crystal & space group & theory & result \\
\hline
Ba$_3$YTe$_4$ & P2/c & r2SCAN+rVV10 & resistivity–mean free path product along the worst axis 44.1 ×10⁻¹⁶ Ω m² \\
La2Pt4Ge3Si & P-4m2 & DFT-r2SCAN & resistivity–mean free path product along the worst axis 39.9 ×10⁻¹⁶ Ω m² \\
Ca$_2$Rh$_4$ZnAs$_3$ & P$\bar{4}$m2 & DFT-r2SCAN & resistivity–mean free path product along the worst axis 20.0 ×10⁻¹⁶ Ω m² \\
Hf$_2$Sb & I4/mmm & DFT-r2SCAN & resistivity–mean free path product along the worst axis 23.1 ×10⁻¹⁶ Ω m² \\
Zr$_2$Mn$_3$Si & P6$_3$/mmc & DFT-r2SCAN & resistivity–mean free path product along the worst axis 43.0 ×10⁻¹⁶ Ω m² \\
Sc2FeAl8 & P4/mmm & DFT-r2SCAN & resistivity–mean free path product along the worst axis 24.4 ×10⁻¹⁶ Ω m² \\
Cu$_2$SeBr$_3$ & C2/m & r2SCAN+rVV10 & resistivity–mean free path product along the worst axis 454 ×10⁻¹⁶ Ω m²; transport spin polarization P$_t$ -30 % \\
Ba4Au3S & Pm & DFT-r2SCAN & resistivity–mean free path product along the worst axis 170 ×10⁻¹⁶ Ω m² \\